When an O atom (bonded to 1 In, 1 Ga and 1 Zn; 3.18 Å from the defect) at an O vacancy (charge +2; the missing O was bonded to 3 In and 1 Zn; nearest metals In at 2.2 Å, In at 2.3 Å, In at 2.6 Å, Zn at 2.7 Å and Ga at 3.1 Å) in amorphous InGaZnO4 (cooled at 3 K/ps) is calculated with HSE06 on r²SCAN geometries (remark: such values missed their lab check; a learned potential made the glass), the quadrupole coupling C_Q of ¹⁷O is 4.53 MHz.